Crystal & Symmetry & Case & Functional & Result \\
\hline
PtV$_2$ & #139 & - & GGA-PBE & atomic volume 14 Å3/atom \\
Li2FeTeO6 & Pc & - & r2SCAN meta-GGA & largest site-resolved magnetic moment 3.08 μ_B; magnetization 0.00 T; energetic preference for ferromagnetism over the lowest-lying alternative ordering -19.2 meV per magnetic atom \\
W$_3$P & #223 & spin-restricted & r2SCAN meta-GGA & incompressibility 282 GPa \\
Au$_3$NaTe$_2$ & #164 & - & HSE06 hybrid DFT & magnetic moment per atom 0.0 μ_B/atom \\
LiGeI3 & P3m1 & - & r2SCAN+rVV10 & heat of formation -0.7 eV per atom \\
SnCu$_3$Cs$_2$F$_{12}$ & #166 & transition: Curie & PBE+U linear response & θ$_{CW}$ (linear response) -166 K \\
RbLuHf2O6 & P21/m & - & r2SCAN+rVV10 & heat of formation -3.5 eV per atom \\
RbHgRhCl6 & Imma & - & r2SCAN+rVV10 & magnetic moment per atom 0.0 μ_B/atom \\
potassium fluoroformate & #33 & - & PBE0 & magnetic moment per atom 0.0 μ_B/atom \\
Fr2PdBr2Cl2 & Pmm2 & - & r2SCAN+rVV10 & mass per unit volume 4.61 g/cm3; energy above the lowest-energy combination of other phases 18 meV per atom \\
AlSr$_2$SbO$_6$ & #166 & - & r2SCAN meta-GGA & magnetic moment per atom 0.0 μ_B/atom \\
sodium tetrachlorogallate & #19 & - & r2SCAN+rVV10 & heat of formation -1.7 eV per atom \\